DFT results

single Cu adatom on the W_0.75Zr_0.25 top layer of W(110) by r2SCAN+rVV10 (remark: the added element's arrangement is assumed) → shortest distance to an W atom at the most stable adsorption site 2.56 Å, adsorption height at the most stable site, measured from the clean surface's topmost atom 1.56 Å, q_Bader at the most stable adsorption site -0.35 e, abs(m_s) of the adatom from Hirshfeld partitioning, lowest-energy adsorption site 0.00 Bohr magnetons